Compound; Case; Method; Se partial atomic charge (Hirshfeld) [e]; Hirshfeld charge of the methyl ligand [e]; Cl partial atomic charge (Hirshfeld) [e]; Spin population (Hirshfeld) of the selenium atom; Hirshfeld spin population ρ_s(CH₃); Spin population (Hirshfeld) of the chlorine atom
gaseous SeMeCl⁻; doublet, anion of: chloro(methyl)selenium; ωB97X-D3(BJ); -0.26; -0.13; -0.62; 0.70; 0.04; 0.25